DFT results

Task: estimate the DFT (PBEsol) result for the (10-11) surface of MgRh2Bi4 in R-3m (11.6 Å film).
Answer: calculated band gap 0.00 eV

Task: estimate the DFT (PBEsol) result for a neutral missing Pt atom (v$_{Pt}$) in Fe1 Ir6 Pt1 in #123 (32-atom cell).
Answer: average DOS within approximately ±0.4 eV of the Fermi level 1.186 states/eV per atom, DOS spin polarization near E$_F$ 12.45 % and max. atomic spin moment m$_s$ 2.446 Bohr magnetons

Task: estimate the DFT (r2SCAN) result for the (100) surface of CrRh2Co in I4/mmm (3.7 Å film).
Answer: mean nearest-neighbour (NN) spacing 2.511 Å, vertical distance between the film's topmost and bottommost nuclei 2.311 Å and shortest interatomic distance 2.487 Å

Q: What does DFT (PBEsol) give for a (11$\bar{2}$0)-oriented surface of As2 Be1 K2 Rb2 in #166 (8.5 Å film)?
A: The calculated minimum direct band gap is 0.266 eV.

Task: estimate the DFT (r2SCAN) result for a neutral missing S atom (v$_{S}$) (site 2 of 8) in Mo2 S8 Ti1 W1 in #156 (36-atom cell, from the pure elements) (remark: doubtful: it includes the strain energy of another functional's geometry).
Answer: defect formation enthalpy ΔH$_f$ 3.11 eV

Q: What does HSE12s give for a 2D form of Cl1 S1 V1 in #12 (1 layer) (remark: doubtful: the cells may be in different spin or electronic states, so their differences needn't come from the stated change)?
A: The calculated band gap is 2.67 eV.

Q: What does HSE12 give for a (11$\bar{2}$0)-oriented surface of Cu1 La1 S2 in #156 (10.1 Å film)?
A: The calculated band gap is 2.80 eV.

Task: estimate the DFT (r2SCAN) result for a (11$\bar{2}$0)-oriented surface of Co4 Ir3 Rh1 in #160 (6.6 Å film).
Answer: net spin moment 1.10 Bohr magnetons per atom

Task: estimate the PBEsol+D3(BJ) result for Mg4ZnSTe2Se2 in P1.
Answer: electron effective mass m* 0.17 m_e

Q: What does r²SCAN+D3(BJ)-ATM give for As incorporated on the Te sublattice (As$_{Te}$) (next to 4 Hg) in Cd1 Hg1 Se1 Te1 in #115 (1 in 8)?
A: The substitution energy is 1.03 eV.

Task: estimate the GAM result for a (001)-oriented surface of O1 Pb1 in #19 (13.0 Å film).
Answer: ionisation energy 4.50 eV

Q: What does vdW-DF-cx give for a (100)-oriented surface of Cr1 Ru1 Ta6 in #139 (4.5 Å film) (remark: doubtful: it includes the strain energy of another functional's geometry)?
A: The surface energy γ is 3.15 J/m2.

Q: What does vdW-DF2 give for Ti substituting for V in a sheet of PtV2S6 (1 in 6)?
A: The average DOS within approximately ±0.4 eV of the Fermi level is 0.258 states/eV per atom.

Q: What does DFT (r2SCAN) give for a (101)-oriented surface of Ag1 Bi1 O1 Se1 in #129 (11.0 Å film)?
A: The ionisation energy is 5.05 eV.

Task: estimate the r²SCAN+D3(BJ) result for Bi incorporated on the Se sublattice (Bi$_{Se}$) (site 2 of 3) in a sheet of I2 Pd1 Se6 (1 in 24) (remark: doubtful: a missing or small moment may come from starting with too little spin, or none).
Answer: work function φ 4.96 eV

Q: What does DFT (PBEsol) give for Ag3 Ba2 Ga4 Pd1 in #115?
A: The V/N is 22.1 Å³/atom.

Q: What does DFT (r2SCAN) give for the (110) surface of VO2 in Cmcm (4.7 Å film)?
A: The ionisation energy is 6.21 eV.

Task: estimate the HSE12s result for a neutral Pt vacancy (site 3 of 3) in Ti2RuPt5 in Pbam (32-atom cell).
Answer: average DOS within approximately ±0.4 eV of the Fermi level 0.407 states/eV per atom

Q: What does DFT (PBEsol) give for Cd incorporated on the Ca sublattice (Cd$_{Ca}$) in Ca3 Rh1 Sr1 in #166 (1 in 21)?
A: The average DOS within approximately ±0.4 eV of the Fermi level is 0.752 states/eV per atom.

Q: What does BEEF-vdW give for Al2 Mg1 Pt4 Y1 in #166?
A: The average DOS within approximately ±0.2 eV of the Fermi level is 0.426 states/eV per atom.

Task: estimate the r²SCAN+D3(BJ) result for As1 S3 Sc1 in #11.
Answer: V/N 21.3 Å³/atom

Task: estimate the DFT (LDA) result for a (11$\bar{2}$0)-oriented surface of Ag1 Ba1 Zn2 in #160 (9.0 Å film) (remark: doubtful: it includes the strain energy of another functional's geometry).
Answer: surface energy γ 0.82 J/m2

Task: estimate the hybrid DFT (HSE06) result for the (10-10) surface of CaAg2In in P63/mmc (4.1 Å film) (remark: doubtful).
Answer: average DOS within approximately ±0.2 eV of the Fermi level 0.364 states/eV per atom

Q: What does DFT (PBEsol) give for Pd incorporated on the Pt sublattice (Pd$_{Pt}$) in Pt1 Ti3 in #223 (1 in 8)?
A: The substitution energy is 1.23 eV.

Q: What does DFT (PBEsol) give for a neutral Ti-on-Hf antisite defect (Ti$_{Hf}$) in C1 Hf2 In2 Ti4 in #139 (36-atom cell, from the pure elements)?
A: The defect formation enthalpy ΔH$_f$ is 0.01 eV.

Q: What does PET-OMAD-S (machine-learned potential) give for B2 N1 P1 in #26?
A: The elastic-constant Debye temperature T$_D$ is 1252 K.

Q: What does r²SCAN+D3(BJ) give for the (11-20) surface of KTiS2 in R3m (5.3 Å film)?
A: The work function φ is 3.03 eV.

Q: What does hybrid DFT (HSE06) give for a neutral missing Y atom (v$_{Y}$) (14-fold site) in Ag2 Ga1 In1 Y4 in #166 (32-atom cell, from the pure elements) (remark: doubtful: it includes the strain energy of another functional's geometry)?
A: The defect formation enthalpy ΔH$_f$ is 2.10 eV.

Q: What does PET-OMat-S (machine-learned potential) give for Cd incorporated on the In sublattice (Cd$_{In}$) in Ga3 In1 P3 Sb1 in #6 (1 in 4)?
A: The substitution energy is 0.49 eV.

Q: What does SevenNet-l3i5+D3(BJ) (machine-learned potential) give for Sn incorporated on the Si sublattice (Sn$_{Si}$) (site 1 of 4) in O2 Si1 in #1 (1 in 16)?
A: The substitution energy is 4.77 eV.

Q: What does DFT (LDA) give for a (100)-oriented surface of Al2 Cu5 Si1 in #139 (3.8 Å film)?
A: The calculated band gap is 0.00 eV.

Q: What does hybrid DFT (HSE06) give for Hf4CuGa in P4/mcc?
A: The calculated band gap is 0.00 eV.